| formula | space group | system | method | remark | result |
|---|---|---|---|---|---|
| amorphous In-Ga-O with In:Ga = 1:1 | - | In atom (bonded to 5 O; 3.40 Å from the defect) at an O vacancy (charge +2; the missing O was bonded to 2 In and 1 Ga; nearest metals In at 2.3 Å, In at 2.4 Å, Ga at 3.3 Å, In at 3.4 Å and In at 3.6 Å) | r²SCAN | such values missed their lab check, which had only other elements; a learned potential made the glass | ¹¹⁵In quadrupolar coupling constant C_Q 91 MHz; electric-field-gradient (EFG) asymmetry η 0.52 |
| polar orthorhombic (Pca21) Hf0.5Zr0.5O2 with Mg on 3.12% of the cation sites and compensating vacancies on 1.56% of the O sites | - | (001) film at +1% biaxial strain, one quasi-random Zr16Hf15MgO63 cell, uniform polarization reversal with oxygen crossing the cation planes, through Pbcm | r²SCAN | the same calculation in r2SCAN+rVV10 missed its lab check; real films switch at far lower fields | forward intrinsic coercive field (maximum-slope estimate from the switching path) 16.4 MV/cm; intrinsic E$_{c}$ from the steepest slope of the path (backward) 16.4 MV/cm |
| reaction C2* → 2 C* on Ru/Si-terminated CsCl-type RuSi(110) precovered with 12.3 Si per nm² | - | periodic surface cell of 0.97 square nanometres | harmonic transition-state theory on optB88-vdW//rev-vdW-DF2 | the same calculation in rev-vdW-DF2 missed its lab check on clean surfaces' barriers; the saddle has no imaginary mode on a rigid slab | log₁₀(k_−1/s⁻¹), reverse step, per site with θ = 1 for each reacting adsorbate, T = 300 °C 0.0 |
| rhombohedral lanthanum aluminum oxide | R$\bar{3}$c | interstitial hydrogen complexed with interstitial hydrogen, charge state +2 | r²SCAN | - | average partial charge from Bader analysis of 2 oxygen atoms 1.6 Å away from the defect center -1.54 e; average partial charge from Bader analysis of 2 oxygen atoms 2.1 Å away from the defect center -1.49 e; average partial charge from Bader analysis of 2 lanthanum atoms 2.2 Å away from the defect center 2.12 e; average partial charge from Bader analysis of 2 aluminum atoms 2.7 Å away from the defect center 2.52 e; average partial charge from Bader analysis of 2 aluminum atoms 2.8 Å away from the defect center 2.51 e; average partial charge from Bader analysis of 2 oxygen atoms 3.2 Å away from the defect center -1.56 e |
| a single Ru adatom on Au(111) under 3% of biaxial tension | - | - | PBEsol | not checked against measurements; the adatom is metastable, as it's lower once it enters or rearranges the surface; probably depends on the cell's size | barrier for replacement of a surface-layer atom by the adatom (exchange process) 0.280 eV |
| NO* on bixbyite Y$_{2}$O$_{3}$(111) fluorinated with 3.1 bridging F per nm² | - | intact molecule, surface coverage 0.52 nm^-2 | r2SCAN+rVV10 | - | sum of the net atomic Bader charges over the adsorbate -0.15 e; vacuum energy level shift on adsorption 0.03 eV; adsorbate spin magnetic moment from Hirshfeld partitioning (absolute value) 0.94 Bohr magnetons |
| wurtzite BeO | P63mc | S migration by the interstitial mechanism, path: the lowest for long-range travel along one line, charge +2 | HSE06 | a rival form or path lies close; not checked against measurements | migration volume (positive if pressure raises the barrier) 1.6 Å3; dE_m/dε for in-plane biaxial strain, (001) plane (ε > 0 in tension) -92 meV/%; min. dE_m/dε over orientations (uniaxial stress ∥ [100], tensile ε > 0) -50 meV/%; highest change in migration barrier per unit tensile strain over all orientations, uniaxial stress along [100] -14 meV/% |
| transition state of the gas-phase protolysis Rh(hfac)(CO)2 + N2H4 → Rh(NH2NH)(CO)2 + Hhfac | - | singlet path, step 1 of 2; Hhfac: hexafluoroacetylacetone (enol), hfac: hexafluoroacetylacetonate | ωB97X-D3(BJ) | - | imaginary-mode wavenumber (magnitude) 67 cm-1; net charge of the first reactant fragment from Hirshfeld population analysis -0.33 e |
| the gas-phase ligand exchange InF3 + SiH2Cl2 → InHF2 + SiHCl2F | - | - | transition-state theory with Eckart tunneling on PBE0-D3(BJ)//ωB97X-D3(BJ) | not checked against measurements; overstated, as the saddle lies below the reactants | log10 k$_{HPL}$ at 100 °C (k in cm³/molecule/s) -13.1; log10 k$_{HPL}$ at 200 °C (k in cm³/molecule/s) -13.4; log10 k$_{HPL}$ at 300 °C (k in cm³/molecule/s) -13.6; log10 k$_{HPL}$ at 400 °C (k in cm³/molecule/s) -13.7 |
| NbSi2 | P6222 | B migration by the interstitial mechanism | r2SCAN+rVV10 on rescaled r2SCAN geometries | not checked against measurements | activation barrier for 3D migration neglecting zero-point vibrational energy 2.50 eV; activation energy for three-dimensional migration including r2SCAN zero-point energy 2.48 eV |
| Al$_{2}$O$_{3}$ on In$_{0.5}$Ga$_{0.5}$As(001) with As termination | - | regular As-As bond with added 2 H (charge 0; 1.2 Å into the In0.5Ga0.5As from the interface; nearest its centre are As at 1.2 Å, H at 1.4 Å and In at 2.5 Å) in a stack | PBEsol on HSE06 geometries | atoms' shifts narrowly missed their lab check; one small model of the interface; the alloy is an ordered stand-in; atoms move off their sites | defect-induced initial-state Ga 2p core-level shift for one atom 4.2 Å from the defect center 0.05 eV; defect-induced initial-state O 1s core-level shift for one atom 4.5 Å from the defect center 0.01 eV; defect-induced initial-state As 3d core-level shift for one atom 4.7 Å from the defect center 0.13 eV; defect-induced initial-state O 1s core-level shift for one atom 5.0 Å from the defect center 0.02 eV; defect-induced initial-state Al 2p core-level shift for one atom 5.4 Å from the defect center 0.29 eV; defect-induced initial-state As 3d core-level shift for one atom 5.5 Å from the defect center 0.13 eV |
| SiH3CH3 adsorbed on Co/Si-terminated CoSi(100) precovered with 0.6 iPr-dad per nm² | - | 1.56 nm² cell, iPr-dad: 1,4-diisopropyl-1,4-diazabutadiene | rev-vdW-DF2 | an adsorbed state may be short-lived; it may split as it lands | Bader net charge Q$_{ads}$ -0.07 e; change in surface work function after adsorption 0.03 eV; ω$_{max}$ of the adsorbate (harmonic) 3014 cm-1 |
| ordered AlSb$_{0.75}$As$_{0.25}$ | P$\bar{4}$3m | interstitial tungsten, atomically ordered alloy, each species in equilibrium with its pure elemental phase | r2SCAN+rVV10 with HSE06 band edges | a lower state may be missing; not checked against measurements | energy of defect formation with the Fermi level at the gap centre 3.73 eV; equilibrium charge state for a mid-gap Fermi level 1 e |
| molybdenum on the aluminum sublattice at the (113)[1$\bar{1}$0] symmetric tilt CSL boundary (Σ = 11) in the L1_2 phase of Al$_{3}$Sc | - | Γ = 1/1.11 atoms/nm² | r²SCAN | not checked against measurements | Rice-Wang strengthening energy per solute atom (positive = strengthening, negative = embrittling), solute left at its as-cleaved site 0.82 eV; change in ideal work of separation per area, solute remaining where cleavage leaves it 0.12 J/m^2; FS segregation energy of the solute from a substitutional site in bulk Al$_{3}$Sc, solute remaining at the site exposed by cleavage (negative = bound) 0.67 eV |
| alpha-cristobalite SiO$_{2}$ (101) surface carrying 4.9 × 10¹⁴ single silanols/cm² | - | band of the symmetric Hf-N stretch of N bonded to two C and Hf (mixed with the rock of CH3 bonded to N; symmetric N-C stretch of CH3 bonded to N; one mode per cell) at the reacting site after the step La-O-H* + Hf(NMe2)4 → La-O-Hf(NMe2)3* + HNMe2 (earlier: LaCp3 binds at O-H and loses Cp as CpH, then H2O replaces the grafted group's Cp with OH, releasing CpH (twice)), slab model with a cell area of 1.6 nm² | rev-vdW-DF2 | other bonds also changed, which the equation doesn't show; the product may have lower forms | average interatomic distance in the bonds that stretch 2.048 angstrom |
| bare Ag(111) surface | - | ordered monolayer of the phosphonic acid C12H27O3P (R-PO(OH)2 → RPO3H* + ½ H2, R = dodecyl), Γ = 3.97 molecules nm⁻², 2/cell | r2SCAN+rVV10 on rev-vdW-DF2 geometries | this kind of calculation missed its lab check; such changes were mostly too negative | work function change upon coating -0.50 eV |